- polar orthorhombic (Pca21) ZrO2 with Al on 12.5% of the cation sites, Ti on 6.25% of the cation sites and compensating vacancies on 3.12% of the O sites, stress-free, one quasi-random Zr26Al4Ti2O62 cell: r²SCAN+rVV10 Q<sub>Bader</sub>(Al), mean 2.59 e, Q<sub>Bader</sub>(Zr), mean 2.68 e, Q<sub>Bader</sub>(Ti), mean 2.34 e, Q<sub>Bader</sub>(O), mean -1.37 e
- wurtzite Al0.75Sc0.25N with La on 16.7% of the cation sites, stress-free, one quasi-random Al28Sc12La8N48 cell: r²SCAN+rVV10 Q<sub>Bader</sub>(Al), mean 2.48 e, Q<sub>Bader</sub>(La), mean 1.80 e, Q<sub>Bader</sub>(Sc), mean 1.88 e, Q<sub>Bader</sub>(N), mean -2.22 e
- layered hexagonal (held flat) AlN with Ca on 25% of the cation sites and Zr on 25% of the cation sites, stress-free, one quasi-random Al24Ca12Zr12N48 cell: r²SCAN+rVV10 Q<sub>Bader</sub>(Al), mean 2.49 e, Q<sub>Bader</sub>(Ca), mean 1.41 e, Q<sub>Bader</sub>(Zr), mean 2.29 e, Q<sub>Bader</sub>(N), mean -2.17 e
- (Mg, Zr) co-doped layered hexagonal AlN with 12.5% Mg and 12.5% Zr on the cation sites, layers held flat, zero stress, one Al<sub>36</sub>Mg<sub>6</sub>Zr<sub>6</sub>N<sub>48</sub> special quasirandom structure (SQS): r²SCAN+rVV10 Q<sub>Bader</sub>(Al), mean 2.52 e, Q<sub>Bader</sub>(Zr), mean 2.31 e, Q<sub>Bader</sub>(Mg), mean 1.71 e, Q<sub>Bader</sub>(N), mean -2.39 e
- scandium-doped wurtzite AlN (41.7% of cation sites), (0001) film, biaxial strain ε = -1%, one quasi-random cation arrangement in an Al<sub>28</sub>Sc<sub>20</sub>N<sub>48</sub> cell: r²SCAN+rVV10 Q<sub>Bader</sub>(Al), mean 2.49 e, Q<sub>Bader</sub>(Sc), mean 1.87 e, Q<sub>Bader</sub>(N), mean -2.24 e
- wurtzite-type AlN with gallium substituted on 12.5% and lanthanum on 12.5% of the cation sites, zero stress, one Al<sub>36</sub>Ga<sub>6</sub>La<sub>6</sub>N<sub>48</sub> special quasirandom structure (SQS): r²SCAN+rVV10 Q<sub>Bader</sub>(Al), mean 2.49 e, Q<sub>Bader</sub>(La), mean 1.79 e, Q<sub>Bader</sub>(Ga), mean 1.62 e, Q<sub>Bader</sub>(N), mean -2.29 e
- gallium-doped wurtzite Al<sub>0.75</sub>Sc<sub>0.25</sub>N (16.7% of cation sites), zero stress, one Al<sub>28</sub>Sc<sub>12</sub>Ga<sub>8</sub>N<sub>48</sub> special quasirandom structure (SQS): r²SCAN+rVV10 Q<sub>Bader</sub>(Al), mean 2.49 e, Q<sub>Bader</sub>(Ga), mean 1.65 e, Q<sub>Bader</sub>(Sc), mean 1.89 e, Q<sub>Bader</sub>(N), mean -2.20 e
- h-BN-like AlN with 16.7% In substitution on the cation sublattice, layers constrained to be planar, zero stress, one Al<sub>40</sub>In<sub>8</sub>N<sub>48</sub> special quasirandom structure (SQS): r²SCAN+rVV10 Q<sub>Bader</sub>(Al), mean 2.52 e, Q<sub>Bader</sub>(In), mean 1.66 e, Q<sub>Bader</sub>(N), mean -2.37 e
- h-BN-like Al<sub>0.83</sub>Sc<sub>0.17</sub>N with 16.7% Ga substitution on the cation sublattice, layers constrained to be planar, zero stress, one Al<sub>32</sub>Sc<sub>8</sub>Ga<sub>8</sub>N<sub>48</sub> special quasirandom structure (SQS): r²SCAN+rVV10 Q<sub>Bader</sub>(Al), mean 2.52 e, Q<sub>Bader</sub>(Ga), mean 1.72 e, Q<sub>Bader</sub>(Sc), mean 1.89 e, Q<sub>Bader</sub>(N), mean -2.28 e
- gallium-doped wurtzite Al<sub>0.75</sub>Sc<sub>0.25</sub>N (16.7% of cation sites), (0001) film, biaxial strain ε = +3%, one quasi-random cation arrangement in an Al<sub>28</sub>Sc<sub>12</sub>Ga<sub>8</sub>N<sub>48</sub> cell: r²SCAN+rVV10 Q<sub>Bader</sub>(Al), mean 2.49 e, Q<sub>Bader</sub>(Ga), mean 1.64 e, Q<sub>Bader</sub>(Sc), mean 1.90 e, Q<sub>Bader</sub>(N), mean -2.20 e
- wurtzite Al0.67Sc0.33N with In on 2.08% of the cation sites, stress-free, one quasi-random Al31Sc16InN48 cell: r²SCAN+rVV10 Q<sub>Bader</sub>(Al), mean 2.49 e, Q<sub>Bader</sub>(Sc), mean 1.88 e, Q<sub>Bader</sub>(In), mean 1.50 e, Q<sub>Bader</sub>(N), mean -2.27 e
- wurtzite AlN with Ga on 12.5% of the cation sites and Gd on 12.5% of the cation sites, stress-free, one quasi-random Al36Ga6Gd6N48 cell: r²SCAN+rVV10 Q<sub>Bader</sub>(Al), mean 2.49 e, Q<sub>Bader</sub>(Gd), mean 1.85 e, Q<sub>Bader</sub>(Ga), mean 1.63 e, Q<sub>Bader</sub>(N), mean -2.30 e
- lanthanum-doped wurtzite Al<sub>0.75</sub>Sc<sub>0.25</sub>N (8.33% of cation sites), (0001) film, biaxial strain ε = +3%, one quasi-random cation arrangement in an Al<sub>32</sub>Sc<sub>12</sub>La<sub>4</sub>N<sub>48</sub> cell: r²SCAN+rVV10 Q<sub>Bader</sub>(Al), mean 2.48 e, Q<sub>Bader</sub>(La), mean 1.81 e, Q<sub>Bader</sub>(Sc), mean 1.89 e, Q<sub>Bader</sub>(N), mean -2.28 e
- Al<sub>0.75</sub>Sc<sub>0.25</sub>N, layered hexagonal, buckling suppressed by constraint, Si dopant on 6.25% and compensating V<sub>cation</sub> on 2.08% of cation sites, zero stress, one Al<sub>32</sub>Sc<sub>12</sub>Si<sub>3</sub>N<sub>48</sub> special quasirandom structure (SQS): r²SCAN+rVV10 Q<sub>Bader</sub>(Al), mean 2.52 e, Q<sub>Bader</sub>(Sc), mean 1.88 e, Q<sub>Bader</sub>(Si), mean 3.13 e, Q<sub>Bader</sub>(N), mean -2.34 e
- column-ordered Sc-substituted AlN (33.3% of cations, whole columns along c) in the layered hexagonal structure with the buckling fixed at zero, Al<sub>32</sub>Sc<sub>16</sub>N<sub>48</sub> periodic cell, no epitaxial constraint, relaxed lattice: r²SCAN+rVV10 Q<sub>Bader</sub>(Al), mean 2.51 e, Q<sub>Bader</sub>(Sc), mean 1.89 e, Q<sub>Bader</sub>(N), mean -2.30 e
- h-BN-like AlN with 33.3% Gd substitution on the cation sublattice, layers constrained to be planar, zero stress, one Al<sub>32</sub>Gd<sub>16</sub>N<sub>48</sub> special quasirandom structure (SQS): r²SCAN+rVV10 Q<sub>Bader</sub>(Al), mean 2.48 e, Q<sub>Bader</sub>(Gd), mean 1.86 e, Q<sub>Bader</sub>(N), mean -2.28 e